First-principles data

Crystal; Symmetry; Method; Remark; Mixing enthalpy with respect to Fm-3m Ba2CrNbO6 and Fm-3m Ba2CrNbS6 [meV/atom]
Ba2CrNbSO5; I4mm; LDA; "not the ground state; doubtful: it includes the strain energy of another functional's geometry"; 151.9